Calculated properties

When tetragonal Pd7SnGe2 in I4/mmm is calculated with r²SCAN, the Ge 4s electron count per atom (filled states) is 1.4, the Ge 4s-band center vs. E_F (occupied states) is -9.61 eV, the Ge 4p electron count per atom (filled states) is 2.7 and the Ge 4p-band center vs. E_F (occupied states) is -4.31 eV. When trigonal NiFeIrO6 in P-31c is calculated with r2SCAN+U, the O 2p electron count per atom (filled states) is 4.9 and the O 2p-band center vs. E_F (occupied states) is -3.59 eV.